Calculations on InB3Sb4 (Cm) with r2SCAN yield a length of lattice vector a of 13.09 Å, a lattice parameter b of 3.889 Å, a length of lattice vector c of 6.952 Å, a volumetric mass density of 6.030 g/cc, an average distance from each atom to its closest neighbor of 2.344 Å and a conventional-cell β of 99.35 degrees.
Calculations on SrAg2SiS3Se (P1, triclinic) with PBEsol yield a length of lattice vector a of 6.090 Å, a lattice parameter b of 6.111 Å, a length of lattice vector c of 6.111 Å, a volumetric mass density of 4.807 g/cc and an average distance from each atom to its closest neighbor of 2.361 Å.